Calculated properties

AlAu₂Ag in Cm, #8 by LDA (remark: doubtful: it includes the strain energy of another functional's geometry) -> formation energy per atom -0.24 eV atom⁻¹
Pb₃ZnMg₂Se₃Te₃ in P31m, #157 by PET-MAD-S 1.6 (machine-learned potential) -> formation energy per atom -0.78 eV atom⁻¹
KBrF2 in R-3m by PET-MAD-S 1.6 (machine-learned potential) -> formation energy per atom -1.95 eV atom⁻¹
MoRe₂S₄SeTe in Cm, #8 by HSE06+D3(BJ) (remark: doubtful: it includes the strain energy of another functional's geometry) -> formation energy per atom -0.57 eV atom⁻¹